With r2SCAN+D3(BJ)-ATM, we obtain for In substituting for Ca (InCa) (site 3 of 3) in breyite (monocalcium silicate) [P$\bar{1}$] (on 1 of 6 sublattice sites) a net spin moment of the cell of 1 μB and a largest spin moment on one atom of 0.236 μB. Calculations on RhIrGe$_4$ [I4$_1$/amd] with PET-MAD-S 1.6 (machine-learned potential) yield a bulk modulus of 133 GPa.